- Ni2B in Pnma: EV93 D(E) averaged from about 0.4 eV below to about 0.4 eV above EF 0.614 states/eV per atom
- monoclinic In1 S2 Se2 Ta2 in Cm, neutral antisite Se on the In sublattice, calculated in a cell of 35 atoms: vdW-DF-C09 D(E) averaged from about 0.4 eV below to about 0.4 eV above EF 0.448 states/eV per atom
- trigonal Ag1 Ni2 Te3 in P-3m1: optB86b-vdW D(E) averaged from about 0.4 eV below to about 0.4 eV above EF 0.381 states/eV per atom
- WTi2IrO8 in Cmm2, F substituting for O (site 2 of 4), 12.5% F: PBEsol D(E) averaged from about 0.4 eV below to about 0.4 eV above EF 0.378 states/eV per atom